Calculated properties

The (100) surface of HfPd2Cu (space group Pmmn) (9.1 Å film) was studied in DFT-PBEsol, where its density of electronic states g(E) within roughly 0.2 eV on either side of the Fermi level equals 0.527 states/eV per atom.
Within DFT-HSE06, the Ge_Sn defect in Ag2 Hg1 S1 Sn1 Te3 (space group Cm) (1 in 4) is found to have a substitution energy of 0.39 eV.